formula; case; theory; net QTAIM charge on the adsorbate [e]; ΔΦ_ads at an area of 1.49 nm² per adsorbate [eV]; upper end of the adsorbate's harmonic vibrational spectrum [cm⁻¹]
Co(CH3NC(CH2)NCH3)(Me-amd) adsorbed on Si-terminated CoSi2(111); Me-amd: N,N'-dimethylacetamidinate; rev-vdW-DF2; -1.81; -1.50; 3172